First-principles data

formula & theory & remark & result \\
\hline
melt-quenched amorphous Ni$_{67}$Ir$_{22}$Ta$_{11}$ & r2SCAN & a learned potential made the glass; some cells are partly ordered & material density 13.7 g/cm3 \\
glassy 40.8Nb$_2$O$_5$–49.3SiO$_2$–9.9TiO$_2$ (mol%) & r2SCAN+rVV10 & a learned potential made the glass & material density 3.48 g/cm3 \\
amorphous Co25Cu18.8Nb18.8Ti18.8Zr18.8 & r2SCAN & a learned potential made the glass & material density 7.45 g/cm3 \\
amorphous Ti52Cu30Ir13Co5 & r2SCAN & a learned potential made the glass & material density 8.097 g/cm3; CN_avg 12.373; mean nearest-neighbour bond distance 2.760 Å; ΔE$_{form}$ -0.244 eV/atom \\
glassy As$_{41}$Ge$_{18}$Te$_{41}$ & r2SCAN+rVV10 & a learned potential made the glass & material density 5.20 g/cm3 \\
glassy 50La$_2$O$_3$–50Ta$_2$O$_5$ (mol%) & r2SCAN+rVV10 & a learned potential made the glass & material density 7.26 g/cm3 \\
glassy B$_{0.66}$Zr$_{0.16}$Al$_{0.13}$Si$_{0.05}$O$_{0.836}$N$_{0.513}$ & r2SCAN+rVV10 & a learned potential made the glass & material density 2.896 g/cm3; Young's modulus 91.204 GPa; ⟨CN_cation⟩ 3.655; mean nearest-neighbour bond distance 1.682 Å; ΔE$_{form}$ -2.119 eV/atom \\
amorphous Al95Si5 oxynitride with 23% N & r2SCAN+rVV10 & a learned potential made the glass & material density 3.10 g/cm3 \\
glassy 40.7SnO$_2$–19.8Ga$_2$O$_3$–39.5ZnO (mol%) & r2SCAN+rVV10 & a learned potential made the glass & material density 5.96 g/cm3 \\
glassy 40.8La$_2$O$_3$–50.7HfO$_2$–8.5SiO$_2$ (mol%) & r2SCAN+rVV10 & a learned potential made the glass & material density 7.043 g/cm3; Young's modulus 87.232 GPa; ⟨CN_cation⟩ 6.388; mean nearest-neighbour bond distance 2.322 Å; ΔE$_{form}$ -3.709 eV/atom \\
glassy Ge$_{48}$As$_{20}$Se$_{32}$ & r2SCAN+rVV10 & a learned potential made the glass & material density 4.902 g/cm3; Young's modulus 37.600 GPa; CN_avg 3.187; mean nearest-neighbour bond distance 2.469 Å; ΔE$_{form}$ -0.022 eV/atom \\
glassy Al$_{0.5}$Ba$_{0.24}$Si$_{0.18}$La$_{0.08}$O$_{1.033}$N$_{0.291}$ & r2SCAN+rVV10 & a learned potential made the glass & material density 4.01 g/cm3 \\